Calculated properties

Task: estimate the MACE-MPA-0 (machine-learned potential) result for Sc6Bi2SbS3 (C2/m, No. 12) (+1.6% uniaxial strain along [010], other dimensions held).
Answer: softest optical mode frequency at q = 0 (negative if unstable) 64.94 cm⁻¹

Task: estimate the GGA-PBEsol result for RbK5P2 (P3m1) (+0.75% biaxial strain in the (0001) plane).
Answer: softest optical mode frequency at q = 0 (negative if unstable) 49.72 cm⁻¹

Task: estimate the PET-MAD-S 1.6 (machine-learned potential) result for HfZr2Co3Zn3In3 (Imm2, No. 44) (+0.5% biaxial strain in the (001) plane).
Answer: softest optical mode frequency at q = 0 (negative if unstable) 51.52 cm⁻¹

Task: estimate the GGA-PBEsol result for K2MgTe2 (Ibam, No. 72).
Answer: softest optical mode frequency at q = 0 (negative if unstable) 43.59 cm⁻¹, ⟨ε∞⟩ 4.377 and mean long-wavelength refractive index 2.092